Calculated properties

crystal & symmetry & case & method & remark & result \\
\hline
CdZn2S3 & P31m & (10-10) surface, 17.5 Å film & r2SCAN & - & calculated electronic band gap 2.4 eV \\
Ca$_3$Cu$_2$Sb$_4$Zn$_2$ & No. 164 & V$_\text{Cu}^{0}$, 44-atom cell & LDA & - & DOS within ~0.4 eV of E$_F$ 0.125 states/eV per atom \\
ZrSnS2Te2 & Cm & neutral Sn interstitial, 24-atom cell & r2SCAN & - & max. displacement of host atoms 0.535 Å \\
HfZrSn2Se8 & P-3m1 & P substituting for Se (site 2 of 4), 1 in 24 & rev-vdW-DF2 & doubtful & ΔE$_{sub}$ 1.7 eV \\
Te$_6$Ti$_2$Zr & No. 162 & Ta$_\text{Ti}$, 1 in 6 & HSE06 & - & DOS within ~0.4 eV of E$_F$ 0.279 states/eV per atom \\
stibioclaudetite (AsO$_3$Sb) & - & Si$_\text{Sb}$, 1 in 8 & rVV10 & - & ΔE$_{sub}$ -0.7 eV \\
Co$_2$Ge$_2$Zr & No. 139 & - & MACE-MPA-0 (machine-learned potential) & without LO-TO splitting & highest Γ-point phonon frequency 294 cm-1 \\
AlGa$_3$Hf$_8$N$_4$ & No. 166 & - & PBEsol & - & formation energy per atom -1.2 eV per atom \\
HgRb$_2$SnTe$_4$ & No. 121 & Sr$_\text{Rb}$, 1 in 8 & BLYP & doubtful: it includes the strain energy of another functional's geometry & ΔE$_{sub}$ -0.7 eV \\
La$_4$Si$_3$ & No. 220 & - & HSEsol & - & DOS within ~0.4 eV of E$_F$ 0.332 states/eV per atom \\
LaTaO4 & I41/a & - & HSE06 & - & formation energy per atom -3.4 eV per atom \\
Pt$_4$Si(100) & No. 129 & 7.9 Å film & BLYP & doubtful: it includes the strain energy of another functional's geometry & specific surface energy 1.2 J m⁻² \\